First-principles data

Ge3Pb6C [#160] by vdW-DF (remark: doubtful: it includes the strain energy of another functional's geometry) => formation energy from the elements 0.58 eV atom⁻¹
SrClBr [#166], under biaxial strain of +0.5% in the (11-20) plane by PBEsol => frequency of the lowest Γ-point optical mode (negative values denote imaginary frequencies) 59.02 cm-1, mean high-frequency relative permittivity 3.214, long-wavelength index of refraction (isotropic average) 1.793
Al2CO [P-4m2], +2% biaxial strain in the (001) plane by r2SCAN => cell volume per atom 11.2 Å3/atom
BaCF [#12], under biaxial strain of +2.4% in the (001) plane by r2SCAN => lattice parameter a 7.899 Å, unit-cell parameter b 4.488 Å, c 7.486 Å, calculated density 4.229 g cm⁻³, average nearest-neighbor distance 2.165 Å, minimum first-shell distance around Ba 2.621 Å
Y5Si2O12 [#12] by r2SCAN => cell volume per atom 12.1 Å3/atom
Cd4MgSe2Te3 [Imm2] by PBEsol => elastic Debye temperature θD 170.4 K, directionally averaged hole effective mass (harmonic mean) 0.212 m_0
omega-phase titanium, +0.75% [0001] uniaxial strain by MEAM (force field) => elastic strain energy 0.525 meV atom⁻¹, uniaxial stress σ (positive in tension) 1.270 GPa
CsLiSnS2 [#12] by PBEsol => mean high-frequency relative permittivity 5.405, long-wavelength index of refraction (isotropic average) 2.325